[r²SCAN+rVV10] α-cristobalite SiO2(101) surface with 4.9 single silanol groups/nm², reaction O-AlEt(OH)* + H2O → O-Al(OH)2* + C2H6 (co-reactant's ligand exchange; following O-H* + AlEt3 → O-AlEt2* + C2H6 and then O-AlEt2* + H2O → O-AlEt(OH)* + C2H6; the grafted Al is bonded to one O and one OH of the surface), simulation cell of area 1.63 nm²: Al-O distance at the transition state (a bond that the reaction forms) = 1.83 Å, H-O distance at the transition state (a bond that the reaction forms) = 1.55 Å, H-C distance at the transition state (a bond that the reaction forms) = 1.38 Å, O-H distance at the transition state (a bond that the reaction breaks, shorter of two) = 1.03 Å, O-H distance at the transition state (a bond that the reaction breaks, longer of two) = 1.29 Å, Al-C distance at the transition state (a bond that the reaction breaks) = 2.05 Å
[r²SCAN+rVV10] clean monoclinic HfO2(-111), reaction AlMe2Cl → AlMeCl* + Me* (dissociative adsorption), simulation cell of area 1.31 nm² (remark: other bonds change too): Al-O distance at the transition state (a bond that the reaction forms) = 1.85 Å, C-Hf distance at the transition state (a bond that the reaction forms) = 2.31 Å, Al-C distance at the transition state (a bond that the reaction breaks) = 2.65 Å